DFT results

According to r2SCAN meta-GGA, an H atom (of a hydroxyl; nearest O at 0.993 and 1.69 Å; its O has Zn at 2.01 Å (which has 3 O), In at 2.12 Å (5 O), In at 2.62 Å (7 O)) at an O vacancy holding two H (charge +2; as one H on metal and a hydroxyl; the missing O was bonded to 1 In and 3 Zn; nearest metals Zn at 1.9 Å, Zn at 2.0 Å, In at 2.2 Å, Zn at 2.2 Å and Zn at 2.8 Å) in amorphous In-Zn oxide (In:Zn = 1:2) (remark: such values missed their lab check, which had only other elements; a learned potential made the glass) has a NQCC C_Q for ²H of 0.208 MHz and a quadrupole asymmetry parameter η of 0.08.
At the HSE06 on r2SCAN geometries level, an H atom (of a hydroxyl; nearest O at 0.968 and 2.18 Å; its O has Zn at 1.98 Å (which has 4 O), Ga at 2.03 Å (5 O)) at interstitial H (charge +1; as a hydroxyl; nearest metals Zn at 2.3 Å, Ga at 2.4 Å, Zn at 2.8 Å, Ga at 3.0 Å and Ga at 3.1 Å) in amorphous Ga-Zn-O with Ga:Zn = 2:1 (remark: such values missed their lab check, which had only other elements; a learned potential made the glass) shows a NQCC C_Q for ²H of 0.295 MHz and a quadrupole asymmetry parameter η of 0.04.
At the r2SCAN meta-GGA level, an H atom (neighbours Ga at 1.80 Å (which has 4 O), In at 2.09 Å (5 O), In at 2.38 Å (5 O); nearest O at 2.51 and 2.54 Å) at interstitial H (charge -1; as H on metal; nearest metals Ga at 1.8 Å, In at 2.1 Å, In at 2.4 Å, In at 3.3 Å and Ga at 3.5 Å) in amorphous In-Ga-O with In:Ga = 1:2 (remark: such values missed their lab check, which had only other elements; a learned potential made the glass; usually not the lowest form at this charge; includes a lasting rearrangement of the glass) shows a NQCC C_Q for ²H of 0.043 MHz and a quadrupole asymmetry parameter η of 0.35.
At the LAK on r2SCAN geometries level, an H atom (neighbours Zn at 1.74 Å (which has 3 O), In at 1.90 Å (5 O); nearest O at 2.46 and 2.48 Å) at an O vacancy with one H 3.8 Å away (charge -1; as H on metal; the missing O was bonded to 3 In and 1 Zn; the metals nearest to the vacant site are Zn at 1.8 Å, In at 1.8 Å, In at 2.2 Å, Zn at 2.9 Å and In at 3.2 Å) in amorphous In-Zn-O with In:Zn = 2:1 (remark: such values missed their lab check, which had only other elements; a learned potential made the glass; it may ionize in a larger cell; metals trap two of the electrons, and in HSE06 such forms are almost never as stable as charge +1) shows a NQCC C_Q for ²H of 0.054 MHz and a quadrupole asymmetry parameter η of 0.39.